- Rh(hfac)(CO)₂* → Rh(CF₃C(O)CC(CF₃)O)(CO)₂* + H* on Rh(111) + 23.5 B/nm², 1.57 nm² cell, hfac: hexafluoroacetylacetonate: harmonic transition-state theory on rev-vdW-DF2 (remark: this method missed its lab check on clean surfaces' barriers; the layer has a lower arrangement that the search missed; the barrier may be too high, as the path starts above the reactants' lowest state; the surface itself rearranges; the layer rearranges into a higher form than its reference, and a lower one may exist; the search may have missed a lower arrangement of the layer; only an estimate, as no saddle converged; may be too fast, as any rise to the separated fragments isn't counted) log10 of the reactive sticking probability at 300 °C 0.0
- the reaction Si2Cl6* → SiCl2SiCl3* + Cl* on Si-terminated tetragonal MoSi2(112) precovered with 4.8 Br per nm², 1.24 nm² cell: harmonic transition-state theory on RPBE//rev-vdW-DF2 (remark: the surface itself rearranges; the layer rearranges into a higher form than its reference, and a lower one may exist; the saddle is mainly another motion than the bond's breaking; may be too fast, as any rise to the separated fragments isn't counted) log10(sr) at 300 °C, with sr the reactive sticking coefficient without blocking by the layer -36.7
- dissociation step Ir(CH₂CHCH₂)(CO)₃(ad) → Ir(CO)₃(ad) + CH₂CHCH₂(ad) on Ir(211) precovered with 2.2 × 10¹⁴ CH₂CHCH₂/cm², 1.82 nm² cell: harmonic transition-state theory on optB88-vdW//rev-vdW-DF2 (remark: the same calculation in rev-vdW-DF2 missed its lab check on clean surfaces' barriers; only an estimate, as no saddle converged; may be too fast, as any rise to the separated fragments isn't counted) log10(sr) at 300 °C, with sr the reactive sticking coefficient without blocking by the layer 0.0
- the reaction MoH2Cp2* → MoH2(cyclo[CCHCHCHCH])(Cp)* + H* on Mo(321) precovered with 6.6 CO per nm², 1.67 nm² cell: harmonic transition-state theory on r²SCAN+rVV10//rev-vdW-DF2 (remark: the same calculation in rev-vdW-DF2 missed its lab check on clean surfaces' barriers; the barrier may be too low, as DFT didn't follow the whole path; DFT didn't follow the whole path; may be too fast, as any rise to the separated fragments isn't counted) log10(sr) at 300 °C, with sr the reactive sticking coefficient without blocking by the layer 0.0
- surface reaction N₂H₄(ads) → 2 NH₂(ads) on Ru(10-15) with 1.8 preadsorbed Cp ligands per nm², 1.69 nm² cell: harmonic transition-state theory on r²SCAN+rVV10//rev-vdW-DF2 (remark: the same calculation in rev-vdW-DF2 missed its lab check on clean surfaces' barriers; any barrier to entering the layer is left out) log10(sr) at 300 °C, with sr the reactive sticking coefficient without blocking by the layer 0.0
- decomposition of surface-bound SiH₂Cl₂ to surface-bound SiHCl₂ and H on Si-terminated PtSi(011) (b < a < c) bearing an F precoverage of 5.1 per nm², 1.58 nm² cell: harmonic transition-state theory on rev-vdW-DF2 (remark: this method missed its lab check on clean surfaces' barriers; any barrier to entering the layer is left out) log10(sr) at 300 °C, with sr the reactive sticking coefficient without blocking by the layer -5.6
- TaCl₅* → TaCl₄* + Cl* on Ta-precovered, Si-terminated TaSi₂(10-12) (17.7 Ta/nm²), 1.53 nm² cell: harmonic transition-state theory on rev-vdW-DF2 (remark: this method missed its lab check on clean surfaces' barriers; the layer has a lower arrangement that the search missed; the surface itself rearranges; may be too fast, as any rise to the separated fragments isn't counted) log10 of the reactive sticking probability at 300 °C 0.0